Task: estimate the r2SCAN+U result for BaAg2CuV2O8 (P-1, No. 2).
Answer: Curie Weiss temperature -0.62 K

Task: estimate the DFT (r2SCAN) result for CuAlTeO6 (P42nm, No. 102).
Answer: Curie Weiss temperature -112 K